Computed values

With r2SCAN+rVV10, we obtain for Ir_2 cluster adsorbed on a freestanding MoS₂ monolayer with a top-side S vacancy concentration of 1/16 (most stable three-dimensional or standing geometry) a minimum intra-cluster Ir-Ir bond length of 2.30 Å, a d_min to surface S of 2.29 Å, a sum of the Bader charges of the cluster atoms of 0.15 e, a net Hirshfeld spin moment of the cluster of 3.0 μB and an adhesion energy of the cluster to the support, without cluster relaxation energy (positive = attractive) of 3.07 eV.

With PBEsol, we obtain for Ir6 cluster adsorbed on clean RuAl(110) (lowest-energy flat-lying configuration) a minimum intra-cluster Ir-Ir bond length of 2.40 Å, a d_min to surface Al of 2.45 Å, a sum of the Bader charges of the cluster atoms of -2.73 e, a net Hirshfeld spin moment of the cluster of 0.0 μB and an adhesion energy of the cluster to the support, without cluster relaxation energy (positive = attractive) of 20.24 eV.

With r2SCAN+rVV10, we obtain for Ir_2 cluster on Si(100)-(2×1) with Cl on both dimer atoms, one apiece (most stable structure found, including reactions with the surface) (remark: may include a change of the surface itself; an atom lies within the surface; it reacts with the surface, and a lower structure may well be missing) a minimum intra-cluster Ir-Ir bond length of 2.88 Å, a d_min to surface Si of 2.18 Å, a net Hirshfeld spin moment of the cluster of 0.0 μB and an adhesion energy of the cluster to the support, without cluster relaxation energy (positive = attractive) of 10.32 eV.

With r2SCAN+rVV10, we obtain for a 2-atom Ir cluster on bare monoclinic HfO2(-111) (lowest flat-lying form) a minimum intra-cluster Ir-Ir bond length of 2.34 Å, a d_min to surface O of 2.05 Å, a sum of the Bader charges of the cluster atoms of -0.10 e, a net Hirshfeld spin moment of the cluster of 1.8 μB and an adhesion energy of the cluster to the support, without cluster relaxation energy (positive = attractive) of 4.58 eV.

With r2SCAN+rVV10, we obtain for a 2-atom Ir cluster on monolayer MoTe2 (lowest heaped or upright form) a minimum intra-cluster Ir-Ir bond length of 2.31 Å, a d_min to surface Te of 2.54 Å, a sum of the Bader charges of the cluster atoms of -0.45 e, a net Hirshfeld spin moment of the cluster of 3.0 μB and an adhesion energy of the cluster to the support, without cluster relaxation energy (positive = attractive) of 3.19 eV.

With r2SCAN+rVV10, we obtain for Ir6 cluster adsorbed on clean GaN(101̄0) (most stable three-dimensional or standing geometry) a minimum intra-cluster Ir-Ir bond length of 2.34 Å, a d_min to surface N of 2.04 Å, a sum of the Bader charges of the cluster atoms of -0.06 e, a net Hirshfeld spin moment of the cluster of 2.0 μB and an adhesion energy of the cluster to the support, without cluster relaxation energy (positive = attractive) of 10.72 eV.

With PBEsol, we obtain for Ir_3 on clean tetragonal W₂N(001) (β-Mo₂N structure) (most stable structure found, including reactions with the surface) (remark: it reacts with the surface, and a lower structure may well be missing; the surface is metastable, as it has a lower form) a minimum intra-cluster Ir-Ir bond length of 2.65 Å, a d_min to surface N of 1.98 Å, a sum of the Bader charges of the cluster atoms of -1.71 e, a net Hirshfeld spin moment of the cluster of 0.0 μB and an adhesion energy of the cluster to the support, without cluster relaxation energy (positive = attractive) of 18.29 eV.

With r2SCAN+rVV10, we obtain for a 6-atom Ir cluster on Ta(110) (lowest flat-lying form) a minimum intra-cluster Ir-Ir bond length of 2.80 Å, a d_min to surface Ta of 2.45 Å, a sum of the Bader charges of the cluster atoms of -6.00 e, a net Hirshfeld spin moment of the cluster of 0.0 μB and an adhesion energy of the cluster to the support, without cluster relaxation energy (positive = attractive) of 39.29 eV.

With r2SCAN+rVV10, we obtain for Ir5 cluster on Cu(100) (most stable three-dimensional or standing geometry) a minimum intra-cluster Ir-Ir bond length of 2.49 Å, a d_min to surface Cu of 2.48 Å, a sum of the Bader charges of the cluster atoms of -0.90 e, a net Hirshfeld spin moment of the cluster of 3.1 μB and an adhesion energy of the cluster to the support, without cluster relaxation energy (positive = attractive) of 12.27 eV.

Calculations on a 3-atom Ir cluster on bare β-Mo2N(001) (lowest heaped or upright form) with PBEsol yield a minimum intra-cluster Ir-Ir bond length of 2.36 Å, a d_min to surface Mo of 2.42 Å, a sum of the Bader charges of the cluster atoms of -1.44 e, a net Hirshfeld spin moment of the cluster of 0.0 μB and an adhesion energy of the cluster to the support, without cluster relaxation energy (positive = attractive) of 12.21 eV.

Calculations on Ir5 cluster adsorbed on clean NiAl(110) (lowest-energy flat-lying configuration) with r2SCAN+rVV10 yield a minimum intra-cluster Ir-Ir bond length of 2.53 Å, a d_min to surface Al of 2.37 Å, a sum of the Bader charges of the cluster atoms of -4.37 e, a net Hirshfeld spin moment of the cluster of 2.3 μB and an adhesion energy of the cluster to the support, without cluster relaxation energy (positive = attractive) of 15.36 eV.

With r2SCAN+rVV10, we obtain for a cluster of 3 Ir atoms on the clean β-Si₃N₄(0001) surface (lowest-energy flat-lying configuration) (remark: the surface is metastable, as it has a lower form) a minimum intra-cluster Ir-Ir bond length of 2.41 Å, a d_min to surface N of 1.93 Å, a sum of the Bader charges of the cluster atoms of -0.59 e, a net Hirshfeld spin moment of the cluster of 0.8 μB and an adhesion energy of the cluster to the support, without cluster relaxation energy (positive = attractive) of 12.48 eV.

With r2SCAN+rVV10, we obtain for a cluster of 4 iridium atoms on the otherwise adsorbate-free (110) face of rutile TiO₂ (lowest-energy flat-lying configuration) (remark: depends on the slab's thickness) a minimum intra-cluster Ir-Ir bond length of 2.34 Å, a d_min to surface O of 2.14 Å, a sum of the Bader charges of the cluster atoms of 0.72 e, a net Hirshfeld spin moment of the cluster of 0.2 μB and an adhesion energy of the cluster to the support, without cluster relaxation energy (positive = attractive) of 5.88 eV.

Calculations on a 2-atom Ir cluster on α-cristobalite SiO2(101) with 2.4 OSiMe3 and 2.4 OH per nm² (lowest heaped or upright form) with r2SCAN+rVV10 (remark: may include a change of the surface itself; an atom lies within the surface) yield a minimum intra-cluster Ir-Ir bond length of 2.21 Å, a d_min to surface O of 2.22 Å, a sum of the Bader charges of the cluster atoms of 0.04 e, a net Hirshfeld spin moment of the cluster of 3.8 μB and an adhesion energy of the cluster to the support, without cluster relaxation energy (positive = attractive) of 1.50 eV.

With PBEsol, we obtain for a 6-atom Ir cluster on Rh(111) (lowest flat-lying form) a minimum intra-cluster Ir-Ir bond length of 2.51 Å, a d_min to surface Rh of 2.54 Å, a sum of the Bader charges of the cluster atoms of -0.37 e, a net Hirshfeld spin moment of the cluster of 0.0 μB and an adhesion energy of the cluster to the support, without cluster relaxation energy (positive = attractive) of 17.14 eV.

Calculations on a 4-atom Ir nanocluster on the clean (101̄0) face of wurtzite-type ZnO (lowest-energy flat-lying configuration) with r2SCAN+rVV10 (remark: the flat form isn't level) yield a minimum intra-cluster Ir-Ir bond length of 2.32 Å, a d_min to surface O of 2.00 Å, a sum of the Bader charges of the cluster atoms of 0.07 e, a net Hirshfeld spin moment of the cluster of 4.0 μB and an adhesion energy of the cluster to the support, without cluster relaxation energy (positive = attractive) of 5.85 eV.